When an In atom (bonded to 5 O; 3.35 Å from the defect) at an O vacancy holding two H (charge 0; as two H on metals; the missing O was bonded to 4 In; nearest metals In at 2.0 Å, In at 2.1 Å, In at 2.9 Å, In at 3.2 Å and In at 3.6 Å) in amorphous In2O3 is calculated with HSE06 on r2SCAN geometries (remark: such values missed their lab check, which had only other elements; a learned potential made the glass; the structure isn't a minimum in HSE06), the quadrupole coupling C_Q of ¹¹⁵In is 254 MHz.
When an In atom (bonded to 6 O; 3.14 Å from the defect) at an O vacancy (charge 0; the missing O was bonded to 4 In; nearest metals In at 2.2 Å, In at 2.2 Å, In at 2.4 Å, In at 2.4 Å and In at 3.1 Å) in amorphous In-Ga-Zn-O (In:Ga:Zn = 4:2:3) is calculated with HSE06 on r2SCAN geometries (remark: such values missed their lab check, which had only other elements; a learned potential made the glass), the quadrupole coupling C_Q of ¹¹⁵In is 178 MHz.
When an In atom (bonded to 5 O at 2.09 to 2.19 Å) in low-density a-InGaZnO4 model with ρ = 5.53 g·cm⁻³ (quenched sample no. 3, free of defects) is calculated with HSE06 on r2SCAN geometries (remark: such values missed their lab check, which had only other elements; a learned potential made the glass), the quadrupole coupling C_Q of ¹¹⁵In is -152 MHz.
We ran r2SCAN on an In atom (bonded to 6 O at 2.11 to 2.26 Å) in In-Zn-O in the amorphous phase (In:Zn at. ratio 1:1) (quenched sample no. 2, free of defects) (remark: such values missed their lab check, which had only other elements; a learned potential made the glass) and found that its quadrupole coupling C_Q of ¹¹⁵In is -138 MHz and its field-gradient asymmetry η is 0.62.
When an In atom (bonded to 5 O; 3.98 Å from the defect) at interstitial H (charge -1; as H on metal; nearest metals In at 2.0 Å, In at 2.1 Å, Zn at 2.4 Å, Zn at 2.6 Å and Zn at 2.7 Å) in In-Zn-O in the amorphous phase (In:Zn at. ratio 1:3) is calculated with HSE06 on r2SCAN geometries (remark: such values missed their lab check, which had only other elements; a learned potential made the glass; usually not the lowest form at this charge), the quadrupole coupling C_Q of ¹¹⁵In is -307 MHz.
We ran r2SCAN on an In atom (bonded to 5 O at 2.05 to 2.31 Å) (the lower in coupling of 2 such) in amorphous In-Ga-Zn oxide (In:Ga:Zn = 3:1:1) (defect-free, quenched sample 2) (remark: such values missed their lab check, which had only other elements; a learned potential made the glass) and found that its quadrupole coupling C_Q of ¹¹⁵In is -254 MHz and its field-gradient asymmetry η is 0.70.
When an In atom (bonded to 5 O; to 6 O without the defect; 2.40 Å from the defect) at an O vacancy (charge 0; the missing O was bonded to 2 In and 2 Ga; nearest metals Ga at 1.5 Å, Ga at 1.7 Å, In at 2.3 Å, In at 2.4 Å and Ga at 3.4 Å) in amorphous In-Ga-Zn-O (In:Ga:Zn = 4:1:1) is calculated with r2SCAN (remark: such values missed their lab check, which had only other elements; a learned potential made the glass; the structure isn't a minimum in HSE06), the quadrupole coupling C_Q of ¹¹⁵In is 254 MHz and the field-gradient asymmetry η is 0.68.
When an In atom (bonded to 6 O; 3.96 Å from the defect) at an O vacancy holding one H (charge -1; as H on metal; the missing O was bonded to 2 In and 1 Ga; nearest metals In at 1.9 Å, Ga at 2.1 Å, In at 2.3 Å, Zn at 2.7 Å and Zn at 3.2 Å) in amorphous In-Ga-Zn-O (In:Ga:Zn = 2:1:1) is calculated with r2SCAN (remark: such values missed their lab check, which had only other elements; a learned potential made the glass; it may ionize in a larger cell; metals trap two of the electrons, and in HSE06 such forms are almost never as stable as charge +1), the quadrupole coupling C_Q of ¹¹⁵In is -190 MHz and the field-gradient asymmetry η is 0.34.
We ran HSE06 on r2SCAN geometries on an In atom (bonded to 5 O; to 6 O without the defect; 3.68 Å from the defect) at interstitial H (charge -1; as H on metal; nearest metals Ga at 1.7 Å, In at 2.0 Å, Ga at 3.3 Å, In at 3.3 Å and In at 3.4 Å) in In-Ga-O in the amorphous phase (In:Ga at. ratio 1:1) (remark: such values missed their lab check, which had only other elements; a learned potential made the glass; usually not the lowest form at this charge) and found that its quadrupole coupling C_Q of ¹¹⁵In is 265 MHz.
When an In atom (bonded to 6 O; to 5 O without the defect; 3.67 Å from the defect) at interstitial H (charge -1; as H on metal; nearest metals In at 1.8 Å, In at 2.1 Å, In at 3.1 Å, In at 3.5 Å and In at 3.7 Å) in In-Ga-O in the amorphous phase (In:Ga at. ratio 3:1) is calculated with LAK on r2SCAN geometries (remark: such values missed their lab check, which had only other elements; a learned potential made the glass; usually not the lowest form at this charge), the quadrupole coupling C_Q of ¹¹⁵In is 124 MHz.
When an In atom (bonded to 6 O; 3.94 Å from the defect) at interstitial H (charge -1; as H on metal; nearest metals In at 1.9 Å, In at 2.0 Å, Zn at 3.1 Å, Zn at 3.2 Å and In at 3.3 Å) in amorphous In-Ga-Zn-O (In:Ga:Zn = 2:1:2) is calculated with HSE06 on r2SCAN geometries (remark: such values missed their lab check, which had only other elements; a learned potential made the glass; the structure isn't a minimum in HSE06; usually not the lowest form at this charge), the quadrupole coupling C_Q of ¹¹⁵In is -224 MHz.
When an In atom (bonded to 6 O; 3.93 Å from the defect) at an O vacancy holding one H (charge +1; as H on metal; the missing O was bonded to 3 In and 1 Zn; nearest metals Zn at 1.9 Å, In at 2.2 Å, In at 2.3 Å, In at 2.7 Å and Zn at 3.6 Å) in amorphous In-Ga-Zn-O (In:Ga:Zn = 1:1:2) is calculated with r2SCAN (remark: such values missed their lab check, which had only other elements; a learned potential made the glass; includes a lasting rearrangement of the glass), the quadrupole coupling C_Q of ¹¹⁵In is 192 MHz and the field-gradient asymmetry η is 0.42.
We ran r2SCAN with semicore states on an In atom (bonded to 6 O at 2.04 to 2.52 Å) in amorphous In-Ga-Zn oxide (In:Ga:Zn = 10:1:1) (defect-free, quenched sample 3) (remark: such values missed their lab check, which had only other elements; a learned potential made the glass) and found that its quadrupole coupling C_Q of ¹¹⁵In is -350 MHz.
When an In atom (bonded to 5 O and 1 H; to 6 O without the defect; 1.85 Å from the defect) at an O vacancy holding two H (charge 0; as two H on metals; the missing O was bonded to 1 In and 2 Ga; nearest metals Ga at 1.8 Å, In at 2.1 Å, Ga at 2.5 Å, Zn at 3.3 Å and Ga at 3.4 Å) in amorphous In-Ga-Zn-O (In:Ga:Zn = 2:3:1) is calculated with HSE06 on r2SCAN geometries (remark: such values missed their lab check, which had only other elements; a learned potential made the glass), the quadrupole coupling C_Q of ¹¹⁵In is 201 MHz.
When an In atom (bonded to 5 O; 2.54 Å from the defect) at interstitial H (charge +1; as a hydroxyl; nearest metals Zn at 2.5 Å, In at 2.5 Å, Zn at 2.8 Å, In at 2.8 Å and Zn at 2.8 Å) in amorphous In-Ga-Zn-O (In:Ga:Zn = 1:3:6) is calculated with HSE06 on r2SCAN geometries (remark: such values missed their lab check, which had only other elements; a learned potential made the glass), the quadrupole coupling C_Q of ¹¹⁵In is 248 MHz.
We ran r2SCAN on an In atom (bonded to 5 O and 1 H; to 6 O without the defect; 1.99 Å from the defect) at an O vacancy holding two H (charge +2; as one H on metal and a hydroxyl; the missing O was bonded to 2 In and 1 Zn; nearest metals In at 2.0 Å, In at 2.1 Å, Zn at 2.3 Å, In at 3.2 Å and Zn at 3.3 Å) in amorphous In-Ga-Zn-O (In:Ga:Zn = 5:1:3) (remark: such values missed their lab check, which had only other elements; a learned potential made the glass; the sign means little, as η is near 1) and found that its quadrupole coupling C_Q of ¹¹⁵In is -105 MHz and its field-gradient asymmetry η is 0.94.
When an In atom (bonded to 4 O at 2.05 to 2.12 Å) in In-Zn-O in the amorphous phase (In:Zn at. ratio 2:1) (quenched sample no. 1, free of defects) is calculated with HSE06 on r2SCAN geometries (remark: such values missed their lab check, which had only other elements; a learned potential made the glass), the quadrupole coupling C_Q of ¹¹⁵In is 203 MHz.
We ran LAK on r2SCAN geometries on an In atom (bonded to 5 O; 3.97 Å from the defect) at an O vacancy holding one H (charge -1; as H on metal; the missing O was bonded to 3 In and 1 Ga; nearest metals Ga at 1.6 Å, In at 1.7 Å, In at 2.3 Å, In at 2.5 Å and Ga at 3.7 Å) in amorphous In-Ga-Zn-O (In:Ga:Zn = 3:2:1) (remark: such values missed their lab check, which had only other elements; a learned potential made the glass; it may ionize in a larger cell; metals trap two of the electrons, and in HSE06 such forms are almost never as stable as charge +1) and found that its quadrupole coupling C_Q of ¹¹⁵In is 209 MHz.
We ran HSE06 on r2SCAN geometries on an In atom (bonded to 6 O; 3.32 Å from the defect) at an O vacancy (charge +2; the missing O was bonded to 2 In and 1 Ga; nearest metals In at 2.4 Å, Ga at 2.6 Å, Ga at 2.8 Å, In at 3.0 Å and Ga at 3.2 Å) in amorphous In-Ga-Zn-O (In:Ga:Zn = 1:2:1) (remark: such values missed their lab check, which had only other elements; a learned potential made the glass) and found that its quadrupole coupling C_Q of ¹¹⁵In is -244 MHz.
When an In atom (with a share of the trapped electrons; neighbours O at 2.17, 2.20, 2.38 and 2.52 Å; nearest metal Zn at 2.80 Å; 1.74 Å from the defect) at an O vacancy (charge 0; the missing O was bonded to 1 In, 1 Ga and 2 Zn; nearest metals Zn at 1.7 Å, In at 1.7 Å, Ga at 2.0 Å, Zn at 2.4 Å and Zn at 3.5 Å) in amorphous In-Ga-Zn oxide (In:Ga:Zn = 2:1:3) is calculated with LAK on r2SCAN geometries (remark: such values missed their lab check, which had only other elements; a learned potential made the glass; it may ionize in a larger cell; includes a lasting rearrangement of the glass), the quadrupole coupling C_Q of ¹¹⁵In is -367 MHz and the field-gradient asymmetry η is 0.49.
We ran r2SCAN on an In atom (bonded to 6 O at 2.10 to 2.38 Å) in In-Ga-O in the amorphous phase (In:Ga at. ratio 2:1) (quenched sample no. 2, free of defects) (remark: such values missed their lab check, which had only other elements; a learned potential made the glass) and found that its quadrupole coupling C_Q of ¹¹⁵In is -227 MHz and its field-gradient asymmetry η is 0.10.
We ran r2SCAN on an In atom (bonded to 6 O; to 5 O without the defect; 3.75 Å from the defect) at an O vacancy (charge 0; the missing O was bonded to 3 In; nearest metals In at 1.3 Å, In at 2.2 Å, In at 3.0 Å, Zn at 3.3 Å and In at 3.3 Å) in amorphous In-Ga-Zn-O (In:Ga:Zn = 5:1:6) (remark: such values missed their lab check, which had only other elements; a learned potential made the glass; includes a lasting rearrangement of the glass) and found that its quadrupole coupling C_Q of ¹¹⁵In is 195 MHz and its field-gradient asymmetry η is 0.27.